DFT results

* C4H7I2NSe2 [Cc], in the C4H7I2NS2 lattice: GGA-PBEsol (remark: doubtful) me* 3.90 m₀
* Ba4 Ca2 Ge1 Sn1 Te8 [C2/m]: GGA-PBEsol me* 0.40 m₀
* N2 O1 Ta1 Y1 [P4mm], 10 GPa: GGA-PBEsol me* 0.20 m₀
* In2 N5 Sc2 Y1 [R3m], [0001] axis strained uniaxially by +1%: r²SCAN me* 0.41 m₀
* stannite-type CuMn2InSe4, uniaxial ε_[110] = +1%, ε⊥ = 0: r²SCAN me* 0.22 m₀
* Br1 Cl5 Cs2 Si1 [I4mm]: r2SCAN+D3(BJ) me* 0.64 m₀
* HgO (mercuric oxide) [P3221], ε_biax = +0.75% in the (10-10) plane: rev-vdW-DF2 (remark: doubtful: the differences between the cells may be largely numerical noise or rounding) me* 1.72 m₀
* ordered SnSe0.5Te0.5 [Pmn21], uniaxial ε_[100] = +2.4%, ε⊥ = 0: LDA (remark: doubtful) me* 0.25 m₀
* C6H10S2 [P21/c], ε_biax = +0.75% in the (001) plane: r2SCAN+rVV10 (remark: doubtful) me* 0.83 m₀
* MgScNO [Pbcm]: HSE me* 0.64 m₀
* C10H8N2O2Te [P-1]: PBEsol+D3(BJ) (remark: doubtful) me* 3.86 m₀
* Cs2SiS3 [C2/m], +3% uniaxial strain along [100]: GGA-PBEsol me* 1.33 m₀
* S [P21/c], at 2 GPa: r2SCAN+D3(BJ) (remark: doubtful) me* 1.21 m₀
* C6H14N8NiO2 [P21/c], 8 GPa: mTASK me* 3.61 m₀
* S4 Sn1 Te1 [P-1], ε_biax = -1% in the (100) plane: rev-vdW-DF2 me* 0.56 m₀
* Xe (xenon) [Fm-3m]: r2SCAN+D3(BJ) me* 0.40 m₀